Computed values

HSE06 on r²SCAN geometries run on amorphous multicomponent oxide with In, Ga and Zn cations in a mole ratio of 1:1:4, O atom (bonded to 1 In and 3 Zn; 2.61 Å from the defect) at interstitial H (charge -1; as a hydroxyl; nearest metals Zn at 2.2 Å, Zn at 2.4 Å, Zn at 2.4 Å, Ga at 2.6 Å and In at 2.9 Å) (remark: such values missed their lab check; a learned potential made the glass; it may ionize in a larger cell; metals trap two of the electrons, and in HSE06 such forms are almost never as stable as charge +1) finished: C_Q(¹⁷O) = -1.69 MHz
r²SCAN with semicore states run on amorphous InGaZnO4 of low density (5.53 g/cm³), O atom (bonded to 3 In and 1 Zn at 2.02 to 2.19 Å), defect-free, quenched sample 2 (remark: such values missed their lab check; a learned potential made the glass) finished: C_Q(¹⁷O) = -2.25 MHz
r2SCAN meta-GGA run on amorphous multicomponent oxide with In, Ga and Zn cations in a mole ratio of 2:1:1, O atom (bonded to 1 In, 1 Ga and 1 Zn; 2.76 Å from the defect) at an O vacancy holding one H (charge +1; as H on metal; the missing O was bonded to 2 In, 1 Ga and 1 Zn; nearest metals In at 2.1 Å, Zn at 2.2 Å, In at 2.2 Å, Ga at 2.5 Å and Zn at 3.0 Å) (remark: such values missed their lab check; a learned potential made the glass) finished: C_Q(¹⁷O) = 5.84 MHz, quadrupole asymmetry parameter η = 0.63
r2SCAN meta-GGA run on amorphous multicomponent oxide with In, Ga and Zn cations in a mole ratio of 1:1:2, O atom (of a hydroxyl; neighbours Zn at 1.96 Å (which has 3 O), Zn at 1.96 Å (4 O), In at 2.44 Å (6 O); H at 0.997 Å; 1.0 Å from the defect) at an O vacancy holding two H (charge +2; as one H on metal and a hydroxyl; the missing O was bonded to 1 In and 3 Zn; nearest metals Zn at 2.0 Å, Zn at 2.0 Å, In at 2.1 Å, Zn at 2.4 Å and Zn at 3.6 Å) (remark: such values missed their lab check; a learned potential made the glass) finished: C_Q(¹⁷O) = -3.98 MHz, quadrupole asymmetry parameter η = 0.13
LAK on r²SCAN geometries run on amorphous-phase In2O3, O atom (bonded to 3 In; 2.91 Å from the defect) at an O vacancy (charge +2; the missing O was bonded to 4 In; nearest metals In at 2.2 Å, In at 2.4 Å, In at 2.4 Å, In at 2.7 Å and In at 4.0 Å) (remark: such values missed their lab check; a learned potential made the glass) finished: C_Q(¹⁷O) = 5.90 MHz
HSE06 on r²SCAN geometries run on amorphous multicomponent oxide with In, Ga and Zn cations in a mole ratio of 2:1:2, O atom (bonded to 2 Ga and 1 Zn; 2.59 Å from the defect) at interstitial H (charge -1; as H on metal; nearest metals Zn at 1.6 Å, In at 2.1 Å, Zn at 2.5 Å, Ga at 2.5 Å and Zn at 3.2 Å) (remark: such values missed their lab check; a learned potential made the glass; usually not the lowest form at this charge; includes a lasting rearrangement of the glass) finished: C_Q(¹⁷O) = 5.92 MHz
HSE06 on r²SCAN geometries run on amorphous multicomponent oxide with In, Ga and Zn cations in a mole ratio of 1:3:6, O atom (bonded to 1 Ga and 3 Zn at 1.89 to 2.05 Å), pristine, quenched model 2 (remark: such values missed their lab check; a learned potential made the glass) finished: C_Q(¹⁷O) = -1.96 MHz
r2SCAN meta-GGA run on amorphous In-Zn oxide (In:Zn = 1:1), O atom (bonded to 1 In and 3 Zn; 3.00 Å from the defect) at an O vacancy (charge 0; the missing O was bonded to 1 In and 3 Zn; nearest metals Zn at 1.5 Å, Zn at 1.7 Å, Zn at 1.7 Å, Zn at 2.7 Å and In at 3.0 Å) (remark: such values missed their lab check; a learned potential made the glass; it may ionize in a larger cell; includes a lasting rearrangement of the glass) finished: C_Q(¹⁷O) = 2.30 MHz, quadrupole asymmetry parameter η = 0.33
LAK on r²SCAN geometries run on amorphous Ga-Zn mixed oxide with a molar Ga-to-Zn ratio of 2:1, O atom (bonded to 3 Ga; 2.58 Å from the defect) at an O vacancy holding two H (charge +2; as one H on metal and a hydroxyl; the missing O was bonded to 3 Ga; nearest metals Ga at 1.6 Å, Ga at 2.0 Å, Ga at 2.7 Å, Ga at 3.4 Å and Ga at 3.4 Å) (remark: such values missed their lab check; a learned potential made the glass; includes a lasting rearrangement of the glass) finished: C_Q(¹⁷O) = 5.33 MHz
r2SCAN meta-GGA run on amorphous multicomponent oxide with In, Ga and Zn cations in a mole ratio of 1:3:2, O atom (bonded to 1 In, 2 Ga and 1 Zn; 2.58 Å from the defect) at an O vacancy holding one H (charge +1; as H on metal; the missing O was bonded to 1 In and 3 Ga; nearest metals Ga at 1.6 Å, Ga at 2.3 Å, In at 2.4 Å, Ga at 2.5 Å and Ga at 3.1 Å) (remark: such values missed their lab check; a learned potential made the glass) finished: C_Q(¹⁷O) = 2.79 MHz, quadrupole asymmetry parameter η = 0.54
HSE06 on r²SCAN geometries run on amorphous In-Ga oxide (In:Ga = 2:1), O atom (bonded to 3 In and 1 Ga; 2.74 Å from the defect) at interstitial H (charge -1; as H on metal; nearest metals In at 1.8 Å, In at 2.2 Å, In at 2.5 Å, In at 3.0 Å and In at 3.2 Å) (remark: such values missed their lab check; a learned potential made the glass; usually not the lowest form at this charge; includes a lasting rearrangement of the glass) finished: C_Q(¹⁷O) = 2.17 MHz
r2SCAN meta-GGA run on amorphous In-Ga-Zn oxide (In:Ga:Zn = 5:1:3), O atom (bonded to 3 In; 2.97 Å from the defect) at an O vacancy (charge 0; the missing O was bonded to 2 In and 2 Zn; nearest metals Zn at 1.7 Å, Zn at 1.8 Å, In at 2.4 Å, In at 2.7 Å and Zn at 2.7 Å) (remark: such values missed their lab check; a learned potential made the glass) finished: C_Q(¹⁷O) = 5.38 MHz, quadrupole asymmetry parameter η = 0.39